First-principles data

Nb2OsB2 (niobium osmium boride) in P4/mnc, no. 128, crystal structure from r2SCAN
functional: HSE
ρ₀λ product along a (constant mean free path approximation): 20.5 ×10⁻¹⁶ Ω m²
ρλ along the c axis at constant λ: 18.5 ×10⁻¹⁶ Ω m²
ρλ product (constant mean free path, from the direction-averaged conductivity): 19.8 ×10⁻¹⁶ Ω m²

Cl migration toward the Al-terminated (100) face of RuAl from below, θ_Cl = 1.4 nm⁻², IS: lowest subsurface minimum at depth ≤ 2.15 Å, FS: lowest on-surface minimum
functional: BEEF-vdW on rescaled rev-vdW-DF2 geometries
remark: not checked against measurements; a host atom moved far off its site; a lower route may have been missed; the saddle leads to a state with a displaced host atom
overall energy barrier without zero-point correction: 0.70 eV

gaseous W(OH), name: hydroxotungsten
functional: r2SCAN-D4//ωB97X-D3(BJ)
remark: a ground state's spin is unsure
electronic energy difference (sextet minus quartet): -0.45 eV

polar Pca2₁ Hf0.5Zr0.5O2 containing Al on 12.5% of cation sites together with compensating O-site vacancies on 3.12% of O sites, fully relaxed Hf14Zr14Al4O62 supercell, one special quasi-random structure
functional: r2SCAN+rVV10
remark: the polar phase is strongly distorted; a more distorted form of the stress-free polar phase is lower
Born effective charge Z* of Al (average): 3.32 e
Born effective charge Z* of Hf (average): 5.15 e
Born effective charge Z* of Zr (average): 5.24 e
Born effective charge Z* of O (average): -2.56 e

Ru(C2H5)(CO)2* fragmentation step giving Ru(CO)2* + C2H5* on an Ru(0001) slab
functional: harmonic transition-state theory on rev-vdW-DF2
remark: this method missed its lab check on barriers
200 °C forward rate constant, log10(k/s⁻¹): 4.2
300 °C forward rate constant, log10(k/s⁻¹): 5.8
400 °C forward rate constant, log10(k/s⁻¹): 7.0
300 °C reverse rate constant per site at unit coverages, log10(k/s⁻¹): 6.0

180° DW on (100) in o-HfO2 (Pca21), -1.5% a-axis and 0% b-axis strain transverse to the polar axis, tetragonal pattern maintained, polar layers half a cell out of registry
functional: HSE06 on r2SCAN+rVV10 geometries
remark: not checked against measurements
domain-wall energy: 448.7 mJ/m²
barrier for the whole wall to move one step, with oxygen staying in its cation tetrahedron: 5.4 mJ/m²

polar Pca2₁ ZrO2 containing La on 12.5% of cation sites together with compensating O-site vacancies on 3.12% of O sites, cell and ions relaxed to zero stress, single Zr28La4O62 SQS cell, single-domain state, 1 along the long axis, 3 along P measured from the fluorite phase
functional: GGA-PBEsol
remark: not checked against measurements; the polar phase is strongly distorted
31 component of the piezoelectric strain tensor d: 0.9 pm/V
32 component of the piezoelectric strain tensor d: -1.8 pm/V
15 component of the piezoelectric strain tensor d: 3.2 pm/V
24 component of the piezoelectric strain tensor d: 12.8 pm/V

gaseous RuOF4⁻, doublet, anion of: tetrafluorooxoruthenium
functional: ωB97X-D3(BJ)
remark: a ground state's spin is unsure
ZPE: 0.319 eV
lowest harmonic vibrational frequency: 141 cm⁻¹
maximum harmonic wavenumber ν̃_max: 1088 cm⁻¹

F-terminated Si(100)-(2×1), one F per dimer atom, etch step F(g) → F (on its neighbour Si), with the surface's Si-Si parted (the first reaction of F• near the Si-Si back bond of (*Si)2SiF2; once the site has reacted with 1 F2), 1.18 nm² slab cell
functional: r2SCAN+rVV10
remark: not checked against measurements
energy of the product relative to the separated reactants: -3.17 eV

atomic chlorine adsorbed as a layer on Cu(111), slab cell with a surface area of 0.9 nm²
functional: optB88-vdW//rev-vdW-DF2
average formation energy per adsorbate at a coverage of 1.1 nm⁻², relative to gas-phase Cl2: -1.98 eV
average formation energy per adsorbate at a coverage of 3.3 nm⁻², relative to gas-phase Cl2: -1.99 eV
average formation energy per adsorbate at a coverage of 4.4 nm⁻², relative to gas-phase Cl2: -2.00 eV
average formation energy per adsorbate at a coverage of 5.5 nm⁻², relative to gas-phase Cl2: -1.99 eV
average formation energy per adsorbate at a coverage of 6.7 nm⁻², relative to gas-phase Cl2: -1.96 eV
average formation energy per adsorbate at a coverage of 7.8 nm⁻², relative to gas-phase Cl2: -1.90 eV

GaP (gallium phosphide), native P interstitial, charge 0, spin 1/2, about Cs symmetry, nucleus: Ga with 4 P at 2.24 to 2.40 Å, 2.24 Å from the atom with the most spin
functional: HSE
site spin magnetisation (Voronoi-cell integration): 0.010 electrons
atomic s spin population ρ_s (PAW sphere): -0.004 electrons
N_p↑ − N_p↓ in the atom's PAW sphere: -0.012 electrons
integrated d spin density inside the atomic PAW sphere: 0.017 electrons

an adlayer of N(CH3)2 on Al-terminated Al3Ta(110), 1.4 nm² cell
functional: rev-vdW-DF2
remark: not checked against measurements; the surface itself rearranges; at best metastable in rev-vdW-DF2; a forced packing, past saturation; may be far too high, as forms that rebuild the surface were set aside
E_f/adsorbate (mean) at 7.2 per nm², gas references CH4, NH3 and H2: 2.08 eV

a-InGaZnO (In:Ga:Zn = 3:1:1), O atom (bonded to 2 In and 2 Zn; 2.69 Å from the defect) at an O vacancy holding one H (charge +1; as H on metal; the missing O was bonded to 2 In and 1 Zn; nearest metals In at 1.8 Å, Zn at 1.9 Å, In at 2.1 Å, In at 3.3 Å and Zn at 3.4 Å)
functional: r²SCAN
remark: such values missed their lab check; a learned potential made the glass; includes a lasting rearrangement of the glass
C_Q (e²qQ/h) of ¹⁷O: -2.30 MHz
quadrupole asymmetry parameter η: 0.86

amorphous phase of GeS2, reaction S-S + HF → S-F + H-S of one molecule with one S-S bond, at one 2.05 Å bond picked as typical, with the attacked S bonded to 1 S and 1 Ge, and the leaving S to 2 S at an angle of 107° to the bond
functional: PBE0-D3(BJ) on r2SCAN+rVV10 geometries
remark: barely checked against measurements; a learned potential made the glass; other bonds change too; probably about 0.2 eV too low, to judge by coupled cluster on molecules; the highest of 2 saddles; a higher saddle may lie on the way
energy of the transition state with respect to the separated reactants (free molecule and glass): 2.61 eV
transition-state energy above the molecule's lowest state beside the bond: 2.90 eV

CF on beta-Si3N4 (0001) having 6.0 NH2/nm² plus 6.0 NH/nm², adsorbed without dissociation, 0.67/nm²
functional: r2SCAN+rVV10
remark: at best metastable, as a reacted form is lower in r2SCAN+rVV10
Bader net charge on the adsorbed molecule or its fragments: -0.27 e
VL shift upon adsorption: 0.57 eV
unsigned net spin moment of the adsorbate by Hirshfeld population analysis: 0.82 Bohr magnetons

interstitial H near the a-Al2O3/a-InGa3Zn2O8 interface, amorphous Al2O3 layer, 2.6 Å away from interface 1, bonded to 1 oxygen when the charge is +1 and to 1 aluminum when it is -1
functional: HSE
remark: one site in one model; one charge is only metastable; this method missed its lab check
ε(+1/0) − E_VBM, a-InGa3Zn2O8: 5.82 eV
trap depth below the conduction band of amorphous InGa3Zn2O8, +1/0 transition: -2.96 eV
ε(+1/0) − E_VBM, a-Al2O3: 5.52 eV
trap depth below the conduction band of amorphous Al2O3, +1/0 transition: -0.08 eV
ε(+1/-1) − E_VBM, a-InGa3Zn2O8: 4.08 eV
trap depth below the conduction band of amorphous InGa3Zn2O8, +1/-1 transition: -1.22 eV